r2SCAN+rVV10 predicts that the (103) Hf2TiN surface (No. 71) has a work function of 3.85 eV.

r²SCAN predicts that the (11-20) DyPt2In surface (No. 194) has a work function of 4.00 eV.